First-principles data

1. gaseous SiPhF2, name: difluoro(phenyl)silicon: ωB97X-D3(BJ) zero-point vibrational energy 2.661 eV
2. Si-Si bond-breaking attack of OH⁻(aq) on the Si(SiH3)F2-SiH3 cluster model of silicon, 3 additional explicit water molecules, 1 M etchant, associative mechanism: r²SCAN-D4/SMD//B3LYP-D4 (remark: this method missed its lab check) free energy of the pre-reaction complex with respect to the isolated reactants at 25 °C 28.7 kJ/mol, G(TS1) − ΣG(isolated reactants) at 25 °C (Si–O bond formation and 2 H transfers) 26.4 kJ/mol, Gibbs free energy of the first intermediate (adduct) relative to the separated reactants at 25 °C -51.0 kJ/mol, ΔG_TS2 (Si-Si breaking, T = 25 °C, relative to the free reactants) -10.6 kJ/mol, Gibbs free energy of the second intermediate (bond cleaved, new group on the central atom) relative to the separated reactants at 25 °C -23.1 kJ/mol, ΔG(separated reactants → TS3) at 25 °C with 2 H transfers in TS3 -24.3 kJ/mol